Simulation summary

When the reaction Si3H8 → SiH(SiH3)2* + H* (opening one of the surface's Si-O bonds) on dried a-SiO2 with strained, exposed Si sites and 1.4 free OH/nm² (supercell area 1.45 nm², p_gas = 10 Pa) is calculated with transition-state theory on rev-vdW-DF2//r²SCAN+rVV10 (remark: this method missed its lab check on sticking probabilities; one patch of a glass that a learned potential made; the slab has a lower form), the Arrhenius activation energy of the reaction from the adsorbed state (250 °C) is 0.47 eV, the log10 of the rate constant of the reaction from the adsorbed state in s⁻¹ (250 °C) is 7.1, the log10 of the reverse rate constant in s⁻¹ (250 °C) is -2.3 and the log10 of the forward rate per site in s⁻¹, ignoring the reverse reaction (250 °C) is -1.7.